First-principles data

Within PBEsol at r2SCAN's lattice, a Si substitutional on Hf adjacent to a Si substitutional on Hf in polar orthorhombic HfO₂ (#29) (charge -2, C1 symmetry, local vibrational mode: the highest of 7) (remark: its lab check passed, but had no case like this) is found to have a ν_harm of 921 cm⁻¹.

Within PBEsol, the band of the Si-H stretch of SiH3 bonded to C (the lower in wavenumber of 2 such; 2 modes per cell) at the reacting site after the step SiH4(g) → SiH3* + H* (at the two atoms of one dimer (bare Si and bare C)) on Si(001)-2×1 surface without adsorbates (2.4 nm² supercell) (remark: another conformer than in r2SCAN+rVV10; the product may have lower forms) is found to have a harmonic vibrational frequency (intensity-weighted average) of 2122 cm⁻¹.

A P substitutional on N adjacent to a Be substitutional on Ga in GaN (charge 0, Cs symmetry, local vibrational mode: the 3rd highest of 6, mostly of atoms other than the defect's Be, in a phonon gap) was studied in HSE06 at r2SCAN's lattice (remark: its lab check passed, but had no case like this), where its ν_harm equals 445 cm⁻¹.

Within r2SCAN+rVV10, a gain peak (mostly the antisymmetric N-C stretch of CH2 bonded to C and N; the higher in wavenumber of 2 such) in the infrared difference spectrum (after less before, reacting groups only, field normal to the surface, 20 cm-1 line width) of the step O-H* + Hf(NEt2)4 → O-Hf(NEt2)3* + HNEt2 on OH-terminated α-cristobalite SiO₂(101) with 4.9 single Si-OH groups per nm² (1.6 nm² supercell) (remark: such values missed their lab check in r2SCAN+rVV10; the product may have lower forms) is found to have a ν̃_harm of 1171 cm⁻¹.

The band of the O-H stretch of hydrogen-bonded OH bonded to two Zn (the lower in wavenumber of 2 such; one mode per cell) at the reacting site after the step O-MoO2Cl* + H2O → O-MoO2(OH)* + HCl (earlier: MoO2Cl2 binds at O-H and loses Cl as HCl) on amorphous InGaZnO₄ with 6.9 OH/nm² (1.2 nm² supercell) was studied in rev-vdW-DF2 (remark: such values missed their lab check in r2SCAN+rVV10; one small patch, and a learned potential made the glass; the product may have lower forms), where its ν̃_harm equals 3341 cm⁻¹.

The band of the symmetric N-H stretch of weakly hydrogen-bonded NH2 bonded to Hf and Si (the higher in wavenumber of 2 such; one mode per cell) at the reacting site before the step N-HfCl(NH2)2* + NH3 → N-Hf(NH2)3* + HCl (earlier: HfCl4 binds at N-H and loses Cl as HCl, then NH3 replaces the grafted group's Cl with NH2, releasing HCl (twice)) on β-Si3N4(0001) with 6.0 NH2 and 6.0 NH per nm² (1.5 nm² cell) was studied in PBEsol (remark: such values missed their lab check in r2SCAN+rVV10), where its ν̃_harm equals 3399 cm⁻¹.

The band of the rock of CH3 bonded to C (mixed with the skeletal bend at N bonded to two C and Hf; skeletal bend at Hf bonded to two Ge and three N; the 3rd highest in wavenumber of 3 such; one mode per cell) at the reacting site after the step Hf(NEtMe)4 → Hf(NEtMe)3* + NEtMe* on bare buckled-dimer Ge(100)-p(2×2) surface (1.3 nm² supercell) was studied in rev-vdW-DF2 (remark: the product may have lower forms), where its ν̃_harm equals 391 cm⁻¹.

Within HSE06-D3(BJ), the band of the Al-O stretch of OH bonded to Al and Hf (one mode per cell) at the reacting site after the step O-H* + HfCl4 → O-HfCl3* + HCl on OH/H-terminated AlN(101̄0) (one OH on each surface Al, one H on each surface N) (0.9 nm² supercell) (remark: the product may have lower forms) is found to have a ν̃_harm of 721 cm⁻¹.

Within HSE06 at r2SCAN's lattice, an O substitutional on C adjacent to a B substitutional on Si in 4H-SiC (#186) (4H polytype, charge +1, Cs symmetry, local vibrational mode: the highest of 2, mostly of atoms other than the defect's B and O, in a phonon gap) (remark: its lab check passed, but had no case like this) is found to have a ν_harm of 705 cm⁻¹.

Within rev-vdW-DF2, the band of the rock of CH3 bonded to two Mo and Pt (2 modes per cell) at the reacting site after the step Pt(MeCp)Me3 → Pt(MeCp)Me2* + Me* on clean Mo(110) surface (1.1 nm² supercell) (remark: such values missed their lab check in r2SCAN+rVV10; other bonds also changed, which the equation doesn't show; the product may have lower forms) is found to have a harmonic vibrational frequency (intensity-weighted average) of 716 cm⁻¹.

An O substitutional on S adjacent to a Nb substitutional on Mo in 2H-MoS₂ (2H polytype, at the measured lattice, charge -1, Cs symmetry, local vibrational mode: the 2nd highest of 4) was studied in r2SCAN (remark: may lie within the host's longitudinal optical band), where its ν_harm equals 491 cm⁻¹.

The band of the wag of SH2 bonded to Zn (mixed with the rock of SH2 bonded to Zn; the lower in wavenumber of 2 such; one mode per cell) at the reacting site after the step S-H* + HfCl4 → S-HfCl3* + HCl on (110) face of zinc-blende ZnS covered with one H₂S per outermost zinc atom, with one in three molecules dissociated into SH and H (1.2 nm² supercell) was studied in PBEsol (remark: the product may have lower forms), where its ν̃_harm equals 468 cm⁻¹.

Within r2SCAN+rVV10, the band of the rock of CH3 bonded to Ru and Si (the 3rd highest in wavenumber of 3 such; 2 modes per cell) at the reacting site before the step SiMe3* → SiMe2* + Me* (earlier: SiMe3(NMe2) dissociates at its bond to NMe2) on bare Ru(0001) (1.0 nm² cell) (remark: such values missed their lab check in r2SCAN+rVV10) is found to have a harmonic vibrational frequency (intensity-weighted average) of 697 cm⁻¹ and a vibrational wavenumber in the harmonic approximation with hydrogen exchanged for deuterium of 522 cm⁻¹.

Within r2SCAN, an Al substitutional on Y in cubic Y₂O₃ (charge 0, C2 symmetry, local vibrational mode: the only one found about its light atoms, mostly of atoms other than the defect's Al) (remark: its lab check passed, but had no case like this; may lie within the host's longitudinal optical band) is found to have a ν_harm of 634 cm⁻¹.

Within PBEsol, the band of the O-H stretch of hydrogen-bonded OH bonded to two Al (one mode per cell) at the reacting site before the step Ru(chd)(CO)3 → Ru(chd)(CO)2* + CO (chd = 1,3-cyclohexadiene) on hydroxylated α-Al₂O₃(0001) surface with 15.3 bridging OH groups per nm² (1.4 nm² supercell) (remark: such values missed their lab check in r2SCAN+rVV10) is found to have a ν̃_harm of 3403 cm⁻¹.

Within rev-vdW-DF2, the band of the symmetric C-H stretch of CH3 bonded to Ir (one mode per cell) at the reacting site before the step Me* + H* → CH4 (earlier: CH4 dissociates at a bond to H) on clean Ir(111) surface (1.0 nm² supercell) (remark: such values missed their lab check in r2SCAN+rVV10) is found to have a ν̃_harm of 2930 cm⁻¹.

H in an interstitial position adjacent to a Si substitutional on Al in rhombohedral LaAlO₃ (charge 0, C1 symmetry, local vibrational mode: the highest of 3) was studied in PBEsol at r2SCAN's lattice (remark: may depend on the cell's size and k-points), where its ν_harm equals 1554 cm⁻¹.

H in an interstitial position adjacent to a vacancy on the Cu sublattice in cuprite (Cu₂O) (charge 0, C3v symmetry, local vibrational mode: the highest of 5, mainly a stretch of O-H) was studied in PBEsol at r2SCAN's lattice (remark: may depend on the cell's size and k-points), where its ν_harm equals 2022 cm⁻¹.

Within HSE06 at r2SCAN's lattice, a N substitutional on O in MgO (charge +4, Cs symmetry, local vibrational mode: the 3rd highest of 4, mainly a stretch of Mg-N) (remark: its lab check passed, but had no case like this; may lie within the host's longitudinal optical band) is found to have a ν_harm of 735 cm⁻¹.